bare Ir(111), Cl atom (bonded to Nb, and to Ir of the surface; one of 4 alike) of intact adsorbed NbCl5, coverage 0.98 per nm²; r²SCAN+rVV10; r(Cl-Nb) 2.58 Å; bond length between adsorbate Cl and surface Ir 2.39 Å; z coordinate relative to the highest non-hydrogen atom of the slab without adsorbate 2.4 Å